Computed values

At the DFT (LDA) level, ScZrZn2 (Fm-3m) shows a lowest Γ-point phonon frequency excluding acoustic modes (imaginary reported as negative) of 136.8 cm^-1.